MoReS4, sheet, -1.5% biaxial strain in its plane; MACE-MPA-0 (machine-learned potential); energy relative to the unstrained cell 8.784 meV/atom; mean in-plane stress, positive in tension -3.177 N/m
TaSnS4, sheet, +2.4% biaxial strain in its plane; PBE (remark: doubtful); energy relative to the unstrained cell 9.439 meV/atom